crystal & space group & system & functional & result \\
\hline
SrCuPtGa$_{2}$ & I-4m2 & - & optB88-vdW & density of states within about 0.2 eV of the Fermi level 0.509 states/eV per atom \\
Y2AsTe & R-3m & on the lattice of Y2PTe & PBEsol & density of states within about 0.2 eV of the Fermi level 0.349 states/eV per atom; mean Fermi velocity 6.619 10⁵ m/s; Drude plasma energy (mean over directions) 4.284 eV; Drude plasma energy (in the basal plane) 4.724 eV; Drude plasma energy (along c) 3.231 eV; resistivity times mean free path, ρλ (mean over directions) 18.98 10⁻¹⁶ Ω m² \\
WGeSi & P-62m & - & vdW-DF3-opt1 & density of states within about 0.2 eV of the Fermi level 0.570 states/eV per atom \\
TiRhPtIn & I-4m2 & - & r²SCAN+SOC & density of states within about 0.2 eV of the Fermi level 0.361 states/eV per atom; mean Fermi velocity 2.437 10⁵ m/s \\
Ir$_{3}$Ga & Cmmm & - & HSE12 & density of states within about 0.2 eV of the Fermi level 0.382 states/eV per atom; mean Fermi velocity 7.910 10⁵ m/s \\
CaAu$_{2}$Ag$_{2}$ & I4/mmm & - & MS2 & density of states within about 0.2 eV of the Fermi level 0.349 states/eV per atom \\
CuAgZn$_{2}$ & Fm-3m & - & LDA & density of states within about 0.2 eV of the Fermi level 0.244 states/eV per atom; mean Fermi velocity 13.94 10⁵ m/s \\
MnP-type WP & Pnma & biaxially strained by +4.5% in the (001) plane & HSE06 & density of states within about 0.2 eV of the Fermi level 0.307 states/eV per atom; energy relative to the unstrained cell 57.28 meV/atom; mean in-plane stress, positive in tension 13.02 GPa \\